{"formula": "freestanding (100)-oriented monoclinic ZrO2 (P21/c) thin film with a thickness of 6 cation layers", "case": "with 4 H2O taken up on each face per 28 Å² cell", "xc": "r2SCAN on r2SCAN+rVV10 geometries", "remark": "the same calculation in r2SCAN+rVV10 missed its lab check", "surface formation energy (mean of both faces, relative to the crystal and free H2O at 0 K) [J/m^2]": -0.9, "[E(slab + n H2O) − E(bare slab) − n E(H2O)]/n [eV]": -1.118}
{"formula": "TiSi", "sg": "Pnma", "case": "(011) surface, outer planes as cut: Ti2/Ti2/Si2/Si2 at depths of 0.0/0.7/1.5/2.1 Å, axes: 6.5 × 3.6 × 5.0 Å", "xc": "rev-vdW-DF2", "remark": "not checked against measurements", "surface formation energy (at mid-range chemical potentials) [J/m^2]": 3.3, "surface formation energy (Si-poor limit) [J/m^2]": 3.1, "surface formation energy (Si-rich limit) [J/m^2]": 3.5}
{"formula": "a free-standing (100) film of 8 cation layers cut from polar orthorhombic (Pca21) Hf0.5Zr0.5O2", "case": "polar axis c, Hf and Zr in alternate planes, with 2 H2O taken up on each face per 26 Å² cell", "xc": "r2SCAN on r2SCAN+rVV10 geometries", "remark": "the same calculation in r2SCAN+rVV10 missed its lab check", "surface formation energy (mean of both faces, relative to the crystal and free H2O at 0 K) [J/m^2]": -0.1, "[E(slab + n H2O) − E(bare slab) − n E(H2O)]/n [eV]": -1.373}
{"formula": "free-standing (010) slab of polar orthorhombic (Pca21) HfO2 with 2 cation layers", "case": "polar axis c, with 2 H2O taken up on each face per 26 Å² cell", "xc": "r2SCAN on r2SCAN+rVV10 geometries", "remark": "the same calculation in r2SCAN+rVV10 missed its lab check", "surface formation energy (mean of both faces, relative to the crystal and free H2O at 0 K) [J/m^2]": -0.1, "[E(slab + n H2O) − E(bare slab) − n E(H2O)]/n [eV]": -1.715}
{"formula": "molybdenum disilicide", "case": "(3 2 -1)-oriented surface, C11b structure, unreconstructed, vicinal to (110), third lowest-energy edge termination in PBEsol at midway chemical potentials, whose least coordinated atom is Mo with 5 neighbours, with 1 fewer Si atom per period than the crystal and its terraces would have", "xc": "r2SCAN+rVV10 on rescaled PBEsol geometries", "remark": "not checked against measurements", "surface formation energy (chemical potentials midway between the pure elements' limits) [J/m^2]": 3.1}
{"formula": "free-standing wurtzite (P6_3mc) GaN(10-10) slab with 5 cation layers", "case": "bare", "xc": "one-shot HSE06 on r2SCAN+rVV10 orbitals and geometries", "remark": "not checked against measurements", "surface formation energy (mean of both faces) [J/m^2]": 1.8, "energy relative to bulk wurtzite (P63mc) [meV per cation]": 369.6}
{"formula": "TaSi2", "sg": "P6422", "case": "(10-11) surface, outer planes as cut: Si/Si/Si/TaSi at depths of 0.0/0.1/0.7/1.2 Å", "xc": "rev-vdW-DF2", "remark": "not checked against measurements", "surface formation energy (at mid-range chemical potentials) [J/m^2]": 2.2, "surface formation energy (Si-poor limit) [J/m^2]": 2.2, "surface formation energy (Si-rich limit) [J/m^2]": 2.1}
{"formula": "free-standing (101)-cut membrane of rutile-structured SnO2 (P42/mnm) comprising 6 cationic layers", "case": "in-plane lattice relaxed, with areas as cut, bare", "xc": "LDA on r2SCAN+rVV10 geometries", "remark": "not checked against measurements", "surface formation energy (mean of both faces) [J/m^2]": 1.7, "total energy minus that of the bulk rutile (P42/mnm) phase [meV per cation]": 491.2, "abs. face-to-face vacuum-level offset [eV]": 0.00}
{"formula": "(011) orthorhombic rhodium silicide surface", "sg": "Pnma, No. 62", "case": "outer planes as cut: Rh2/Si2/Si2/Rh2 at depths of 0.0/0.7/1.8/2.5 Å, axes: 5.6 × 3.1 × 6.4 Å", "xc": "RPBE//rev-vdW-DF2", "remark": "not checked against measurements", "surface formation energy [J/m^2]": 2.0}
{"formula": "(112) tetragonal zirconium trialuminide surface", "sg": "I4/mmm, No. 139", "case": "outer planes as cut: Al2/Zr/Al/Al2 at depths of 0.0/0.6/0.7/1.3 Å, axes: 4.0 × 4.0 × 17.3 Å", "xc": "optB88-vdW//rev-vdW-DF2", "remark": "not checked against measurements", "surface formation energy (at mid-range chemical potentials) [J/m^2]": 1.4}
{"formula": "RhAl", "sg": "Pm-3m", "case": "(111) surface, outer planes as cut: Al/Rh/Al/Rh at depths of 0.0/0.9/1.7/2.6 Å", "xc": "optB88-vdW//rev-vdW-DF2", "remark": "not checked against measurements", "surface formation energy (at mid-range chemical potentials) [J/m^2]": 2.1}
{"formula": "unsupported (100) thin film of I41/amd anatase TiO2 with a thickness of 8 metal-atom layers", "case": "2×1 cell, with 7 H2O taken up on each face per 72 Å² cell", "xc": "one-shot HSE06 on r2SCAN+rVV10 orbitals and geometries", "remark": "the same calculation in r2SCAN+rVV10 missed its lab check", "surface formation energy (mean of both faces, relative to the crystal and free H2O at 0 K) [J/m^2]": -0.4, "[E(slab + n H2O) − E(bare slab) − n E(H2O)]/n [eV]": -0.725}
{"formula": "a free-standing (0001) film of 6 cation layers cut from α (corundum, R-3c) Ga2O3", "case": "indexed on a 5.0 × 5.0 × 13.4 Å cell, with 1 HF taken up on each face per 22 Å² cell", "xc": "LDA on r2SCAN+rVV10 geometries", "remark": "not checked against measurements", "surface formation energy (mean of both faces, relative to the crystal and free HF at 0 K) [J/m^2]": 0.1, "energy relative to the bulk β (C2/m) phase and free HF at 0 K [meV per cation]": 24.5, "energy of the crystal that it was cut from relative to the bulk β (C2/m) phase [meV per cation]": -6.1, "[E(slab + n HF) − E(bare slab) − n E(HF)]/n [eV]": -1.558}
{"formula": "(310) tungsten disilicide surface", "case": "C11b structure, unreconstructed, vicinal to (110)", "xc": "GGA-PBEsol", "remark": "not checked against measurements", "surface formation energy [J/m^2]": 2.8}
{"formula": "(110)-cut slab of B1-MgO (Fm-3m) with 16 cationic layers and vacuum on both sides", "case": "bare", "xc": "one-shot HSE06 on r2SCAN+rVV10 orbitals and geometries", "remark": "not checked against measurements", "surface formation energy (mean of both faces) [J/m^2]": 2.4, "energy relative to the bulk rock salt (Fm-3m) phase [meV per cation]": 233.0}
{"formula": "(650) cubic silver surface", "sg": "Fm-3m, No. 225", "case": "unreconstructed, vicinal to (110)", "xc": "RPBE on rescaled PBEsol geometries", "remark": "not checked against measurements", "surface formation energy [J/m^2]": 0.7, "experiment": "Ag (Fm-3m): mean surface energy 1.14 J/m² (crystal-vapour)"}